First-principles data

gas-phase dissociative electron attachment e⁻ + HfCpCl → HfCl⁻ + Cp by r2SCAN-D4//ωB97X-D3(BJ) (remark: not checked against measurements; a ground state's spin is unsure) => thermochemical threshold at 0 K 4.12 eV
gas-phase DEA pathway from WO(NH2)2 to the fragment anion NH2⁻ and its neutral counterpart WO(NH2) by ωB97M-V//ωB97X-D3(BJ) (remark: not checked against measurements) => thermochemical threshold at 0 K 3.99 eV
reaction BClBr(g) + e⁻ → BCl⁺(g) + Br(g) + 2e⁻ by CCSD(T)//ωB97X-D3(BJ) (remark: not checked against measurements) => thermochemical threshold at 0 K 12.51 eV
gas-phase dissociative ionization e⁻ + BMe3(AsH3) → BMe3 + AsH3⁺ + 2 e⁻ by r2SCAN-D4//ωB97X-D3(BJ) (remark: not checked against measurements) => thermochemical threshold at 0 K 9.76 eV